Computed values

We ran r²SCAN+rVV10 on the band of the antisymmetric N-C stretch of CH3 bonded to N (mixed with the rock of CH3 bonded to N; the lower in wavenumber of 2 such; 2 modes per cell) at the reacting site after the step Ta(NMe2)5 → Ta(NMe2)4* + NMe2* on clean Ru(0001) (cell area 1.0 nm²) (remark: such values missed their lab check in r2SCAN+rVV10; the product may have lower forms) and found that its harmonic vibrational frequency (intensity-weighted average) is 1027 cm^-1 and its harmonic freq. (deuterated, H → D) is 811 cm^-1.
When N2O on non-crystalline HfO2 with 6.7 F per nm² (undissociated, 0.84 molecules/nm²) is calculated with HSE06-D3//r²SCAN+rVV10 (remark: not checked against measurements; one small patch, and a learned potential made the glass; the surface is metastable, as it has a lower form), the adsorption energy (negative if bound) is -0.52 eV.
When N2H4* decomposition to NH2NH* + H* over Ir(111) in the presence of coadsorbed ethylcyclopentadienyl (EtCp) at 1.2 nm⁻² (surface cell area 1.61 nm²) is calculated with rev-vdW-DF2, the N-H bond length in the transition state (breaking bond) is 1.45 Å, the abs(ν_imag) at the TS, rigid slab is 1085 cm^-1, the q_ads(TS), net Bader charge is 0.03 e and the ZPE correction to Ea,fwd is -0.19 eV.
We ran r²SCAN on an O atom (bonded to 4 In; 3.71 Å from the defect) at an O vacancy (charge 0; the missing O was bonded to 2 In and 1 Zn; nearest metals In at 1.2 Å, In at 2.1 Å, Zn at 2.2 Å, Zn at 3.1 Å and In at 3.4 Å) in amorphous indium zinc oxide with an atomic In:Zn ratio of 5:1 (remark: such values missed their lab check; a learned potential made the glass) and found that its ¹⁷O quadrupole coupling constant (C_Q) is 3.56 MHz and its quadrupolar asymmetry parameter ηQ is 0.26.